Computed values

Ag₂Zn₃Ga₃ [C2/m] / DFT-r2SCAN / permittivity at 633 nm (ε1): -16 / permittivity at 633 nm (ε2): 33
B₈O [C2/m] / DFT-r2SCAN / nearest neighbours (B–O): 1.47 Å / nearest neighbours (B–B): 1.69 Å